Calculations on the aqueous oxidation of the Ge-Ge bond of GeH(GeH3)(SiH3)-GeH3 (a cluster model of SiGe) by peracetic acid (3 further explicit waters, etchant at 1 mol/L, one-step oxidation) with LC-ωPBE-D3(BJ)/SMD//B3LYP-D4 (remark: this method missed its lab check; B3LYP-D4 and ωB97M-V disagree, so the saddle may be misplaced; ωB97M-V's barriers for Ge and SiGe are far above those from measured etch rates) yield a Gibbs energy of activation at 25 °C taken as the largest increase from the reactants or any preceding minimum of 182.2 kJ/mol and a common logarithm of the transition-state theory (TST) rate per bond per second in 1 molar etchant at 25 °C of -19.1.
Calculations on an O atom (bonded to 1 In and 2 Zn; to 1 In and 3 Zn without the defect; 3.30 Å from the defect) at an O vacancy (charge +2; the missing O was bonded to 2 In and 1 Ga; nearest metals Ga at 2.0 Å, Ga at 2.4 Å, In at 2.4 Å, In at 3.0 Å and Ga at 3.0 Å) in amorphous InGaZnO_x (In/Ga/Zn molar ratio 1/3/2) with LAK on r2SCAN geometries (remark: such values missed their lab check; a learned potential made the glass; includes a lasting rearrangement of the glass) yield a ¹⁷O quadrupole coupling constant (C_Q) of 2.80 MHz.